First-principles data

crystal & space group & method & result \\
\hline
YScMgCo & P4mm & DFT (r2SCAN) & magnitude of the Co quadrupole coupling constant 7.12 MHz; max. NQR freq. (Co) 1.52 MHz \\
C14H14CuIN2O2 & Pc, monoclinic & r2SCAN+rVV10 & magnitude of the I quadrupole coupling constant 296 MHz; max. NQR freq. (I) 82.8 MHz \\
ScHf2Al6 & P6/mmm, hexagonal & DFT (r2SCAN) & magnitude of the Hf quadrupole coupling constant 1881 MHz; max. NQR freq. (Hf) 403 MHz; aluminum electric field gradient (V_zz) 1.72 ×10²¹ V/m²; EFG asymmetry parameter η at the Al site 0.04; magnitude of the Al quadrupole coupling constant 6.09 MHz; max. NQR freq. (Al) 1.83 MHz \\
Cs2AuTaS4 & Fddd, orthorhombic & r2SCAN+rVV10 & magnitude of the Ta quadrupole coupling constant 229 MHz; max. NQR freq. (Ta) 48.9 MHz; sulfur electric field gradient (V_zz) 7.61 ×10²¹ V/m²; EFG asymmetry parameter η at the S site 0.31; magnitude of the S quadrupole coupling constant 12.8 MHz; max. NQR freq. (S) 6.49 MHz \\